Computed values

r2SCAN+SOC run on Hg3ZnSeTe3 [Pmm2] (remark: doubtful: the gap is so narrow that the bands may be crossed or inverted) finished: calculated lowest direct bandgap = 0.043 eV
DD-RSH-CAM+SOC run on Ga2SeS [R3m], -0.5% uniaxial strain along [1-100] finished: calculated lowest direct bandgap = 2.459 eV